First-principles data

formula, symmetry, functional, calculated least direct gap [eV], calculated band gap with spin-orbit coupling [eV]
Na2Sn2Se3, #14, hybrid DFT (HSE06), 1.86, 1.51